First-principles data

Calculations on the (010) surface of fergusonite LuNbO4 (C2/c) (16.2 Å film) with rev-vdW-DF2 yield an ionization potential (IP) of 7.39 eV.
Calculations on Bi₂MgZr₆ (P6̄2m) with DFT (r2SCAN) yield a lattice constant a of 7.826 angstrom, a length of lattice vector c of 3.993 angstrom, a mass density of 7.760 g/cm^3, an average distance from each atom to its closest neighbor of 2.937 angstrom and a separation of the closest pair of atoms of 2.769 angstrom.
Calculations on Ir₂Nb₂V₃Zr (C2) with DFT-PBEsol yield a volume of 15.4 Å³/atom.
With N12, we obtain for a (001) slab of wolframite-type InO₄V (P2/c) (4.9 Å thick) a calculated bandgap energy of 2.53 eV.
Calculations on a (101̄0) slab of AsFrSn (P6₃mc) (14.6 Å thick) with DFT (r2SCAN) yield a surface energy γ of 0.40 J m-2.
With DFT-PBEsol, we obtain for Te substituting for Se in Cd6S5Se (P2/m) (1 in 4) a DOS within ~0.4 eV of E_F of 0.179 states/eV per atom.
Calculations on Au₅CuY₈Zn₂ (I4/mmm) with MACE-MPA-0 (machine-learned potential) yield an E_f of -0.67 eV atom⁻¹.
With DFT-PBEsol, we obtain for a sheet of In2AlGaS3Se (remark: doubtful) an ionization potential (IP) of 6.28 eV.
Calculations on neutral v_Sn (next to 6 Co) in CoCuSn₂ (P6̄m2) (supercell of 32 atoms) with DFT (r2SCAN) yield a DOS within ~0.4 eV of E_F of 0.683 states/eV per atom.
With DFT (LDA), we obtain for Sb_Se in Co₃Se₄ (I4₁/amd) (1 in every 16 substituted) a DOS within ~0.4 eV of E_F of 0.736 states/eV per atom.
Calculations on neutral Mn_Rh in MgMnRh₂ (P4/mmm) (vs. pure elements, 32 atoms/cell) with DFT-PBEsol yield a ΔE_f of 1.17 eV.
With DFT (r2SCAN), we obtain for Ge₄TiW (F222) an E_f of -0.09 eV atom⁻¹.
With hybrid DFT (HSE06), we obtain for neutral Feᵢ in Cl₆FeFr₂Na (Fm3̄m) (supercell of 30 atoms) (remark: doubtful) a calculated largest eigenvalue gap in the neighborhood of the Fermi level of 1.666 eV.
Calculations on the (100) surface of BaMg2O3 (Immm) (5.3 Å film) with MACE-MPA-0 (machine-learned potential) yield a surface energy γ of 1.20 J m-2.
With HISS, we obtain for a nanosheet of I₆Mg₂Mn an ionization potential (IP) of 7.28 eV.
With DFT-PBEsol, we obtain for neutral Nᵢ in ordered Mg₇In₀.₅Ga₀.₅ (P4/mmm) (vs. pure elements, 64 atoms/cell) a ΔE_f of -1.40 eV.
Calculations on neutral La_Sr in LaO₆SbSr₂ (P2₁/c) (vs. pure elements, 40 atoms/cell) with DFT (r2SCAN) yield a ΔE_f of 0.60 eV.
Calculations on PdSn₂ (Fm3̄m) with DFT-PBEsol yield a bulk modulus K of 90 GPa.
Calculations on the (001) surface of LaPtGe2 (Cmcm) (6.6 Å film) with SG4 (remark: doubtful: it includes the strain energy of another functional's geometry) yield a surface energy γ of 1.24 J m-2.
Calculations on Pd_As in As₂Cd (I4₁22) (1 in every 16 substituted) with DFT-PBEsol yield a substitutional energy of 1.34 eV.
Calculations on a (101̄1) slab of Ni₈Ta₅ (R3̄m) (4.1 Å thick) with vdW-DF3-opt2 yield a workfunction of 4.87 eV.
Calculations on As_S (site 4 of 4) in S₄TaW (R3m) (1 in every 16 substituted) with DFT (LDA) (remark: doubtful: it includes the strain energy of another functional's geometry) yield a substitutional energy of 2.47 eV.
With hybrid DFT (HSE06), we obtain for Cl_Se in CdSe₄Y₂ (I4₁/amd) (1 in every 16 substituted) a calculated largest eigenvalue gap in the neighborhood of the Fermi level of 1.589 eV and a calculated HOMO-LUMO gap of 0.000 eV.
With HISS, we obtain for a nanosheet of Mo₂SSe₂Te (Cm) (4 monolayers) a calculated bandgap energy of 1.16 eV.